Calculated properties

compound & space group & case & method & remark & result \\
\hline
TiCuP$_2$ & #129 & - & MS-B86bl & - & calculated energy gap 0.0 eV \\
SnGe$_5$Se$_5$Te & #156 & at a pressure of 0.5 GPa & DFT (r2SCAN) & without LO-TO splitting & highest-frequency Γ mode without LO–TO splitting 206 cm-1 \\
K2Li2SeTe & P4mm & -2.4% uniaxial strain along [110] & PET-OMat-S (machine-learned potential) & - & volume per atom 27 Å3/atom \\
Al$_2$NbZr$_3$C$_2$ & #156 & - & hybrid DFT (HSE06) & doubtful: it includes the strain energy of another functional's geometry & ΔH$_f$ -0.8 eV per atom \\
InRh$_2$Ti & #123 & - & HSEsol & - & volume per atom 15 Å3/atom \\
Zn$_2$CdMgTe$_3$S & #8 & - & hybrid DFT (HSE06) & doubtful: it includes the strain energy of another functional's geometry & enthalpy of mixing ΔH$_{mix}$ from the P-42m end members MgCdZn$_2$S$_4$ and MgCdZn$_2$Te$_4$ 35.67 meV per atom \\
A15 AuTa$_3$ & - & (001) in-plane biaxial strain of +1%, no out-of-plane cell relaxation & DFT (r2SCAN) & - & ⟨d$_{NN}$⟩ 2.694 angstrom; d$_{min}$(Au–first shell) 2.920 angstrom; maximum first-shell Au–neighbour separation r$_{max}$ 2.941 angstrom \\
Cd$_3$MgS$_4$ & #115 & - & DFT (PBEsol) & - & volume per atom 24 Å3/atom \\
Mg$_6$SiO$_8$ & #225 & - & TASK & - & calculated energy gap 7.7 eV \\
WNb$_2$B$_6$ & #166 & - & SCAN+rVV10 & - & DOS within ~0.2 eV of E$_F$ 0.379 states/eV per atom \\
Mo$_2$Nb & #63 & at a pressure of 4 GPa & DFT (PBEsol) & without LO-TO splitting & highest-frequency Γ mode without LO–TO splitting 273 cm-1 \\
BaAg2PtAu & I4mm & - & DFT (r2SCAN) & - & phonon-induced electrical resistivity parallel to the basal plane at 300 K 18.36 micro-ohm cm; phonon-limited resistivity along the c axis at 300 K 10.35 micro-ohm cm; electron-phonon coupling strength λ 0.237; conduction-electron mean free path at 300 K 14.41 nm \\
HgCd$_3$STe$_3$ & #6 & at a pressure of 1.5 GPa & hybrid DFT (HSE06) & - & lattice parameter along the a axis 7.319 angstrom; cell parameter along the b axis 4.466 angstrom; unit cell dimension c 7.750 angstrom; theoretical density 6.246 g/cc; ⟨d$_{NN}$⟩ 2.672 angstrom; d$_{min}$(S–first shell) 2.552 angstrom \\
InPdBaSi$_2$ & #107 & - & r2SCAN+SOC & - & DOS within ~0.2 eV of E$_F$ 0.325 states/eV per atom \\
Cs$_2$POF$_5$ & #107 & - & SevenNet-l3i5 (machine-learned potential) & - & ΔH$_f$ -2.7 eV per atom \\
LaNiGa3 & I-4m2 & - & DFT (r2SCAN) & - & lowest Γ-point phonon frequency excluding acoustic modes (imaginary reported as negative) 27.99 cm-1 \\
Pd$_6$WTa & #65 & - & DFT (LDA) & doubtful: it includes the strain energy of another functional's geometry & enthalpy of mixing ΔH$_{mix}$ from the I4/mmm end members TaPd$_3$ and WPd$_3$ -5.672 meV per atom \\
zircon-type HfSiO$_4$ & - & (110) biaxial strain, ε = -1% & hybrid DFT (HSE06) & - & calculated smallest valence-to-conduction band gap at the same k-point 7.636 eV; strain energy per atom 2.429 meV per atom; mean biaxial stress (tension positive) -3.627 GPa \\
RbLiBr2 & R-3m & - & evGW0@r2SCAN & - & calculated smallest valence-to-conduction band gap at the same k-point 7.052 eV \\
RhCuAg4 & Pmmm & - & BLYP & - & DOS within ~0.2 eV of E$_F$ 0.581 states/eV per atom; spin polarization near the Fermi level -25.29 %; max. atomic spin moment m$_s$ 0.386 μ_B \\
Sb$_2$Se$_2$Te & #160 & under uniaxial strain of -1.2% in the [1-100] direction & r2SCAN+D3(BJ) & - & strain energy per atom 0.894 meV per atom; uniaxial tensile stress (negative in compression) -0.823 GPa \\
GaHg$_2$AgTe$_4$ & #121 & - & DFT (LDA) & - & volume per atom 32 Å3/atom \\
CsPdCl3 & C2/m & - & DFT (LDA) & without LO-TO splitting & highest-frequency Γ mode without LO–TO splitting 370 cm-1 \\
Cu$_2$Hf$_2$Si$_2$AsP & #99 & - & DFT (PBEsol) & without LO-TO splitting & highest-frequency Γ mode without LO–TO splitting 329 cm-1 \\
Ag$_3$Li$_5$ & #65 & - & DFT (PBEsol) & - & ΔH$_f$ -0.2 eV per atom \\
SnCdNa$_2$Br$_6$ & #146 & - & PET-MAD-S 1.6 (machine-learned potential) & - & c$_{44}$ 11.24 GPa; Poisson's ratio (Hill) 0.330; isotropic aggregate V$_P$ 2.964 km s⁻¹; shear sound speed (polycrystalline) 1.492 km s⁻¹; Debye temperature Θ$_D$ from the average sound velocity 158.9 K \\
SbPO$_4$ & #63 & - & DD-r2SCANH & - & calculated energy gap 6.3 eV \\
CuO & #131 & - & PBEsol+DMFT & - & largest screened d-shell local moment in the paramagnetic phase 0.831 μ_B; instantaneous d-shell moment (maximum over sites) 0.937 μ_B \\
AlGa$_6$N$_7$ & #119 & - & GFN1-xTB (tight binding) & - & polycrystalline shear modulus in the Voigt-Reuss-Hill approximation 54.06 GPa; E$_{VRH}$ 136.9 GPa; c$_{11}$ 179.8 GPa; c$_{12}$ 40.93 GPa; c$_{13}$ 72.83 GPa; c$_{33}$ 147.2 GPa \\
Zn$_3$AuPd$_2$ & #123 & - & PET-OMAD-S (machine-learned potential) & - & volume per atom 14 Å3/atom \\
Ga$_3$InP$_3$Sb & #156 & (11-20) biaxial strain, ε = -0.8% & PET-OMat-S (machine-learned potential) & - & strain energy per atom 1.189 meV per atom; mean biaxial stress (tension positive) -0.989 GPa \\
BiAgF$_4$ & #141 & (001) biaxial strain, ε = +0.8% & CAM-B3LYP & - & calculated smallest valence-to-conduction band gap at the same k-point 8.162 eV; strain energy per atom 0.716 meV per atom; mean biaxial stress (tension positive) 0.926 GPa \\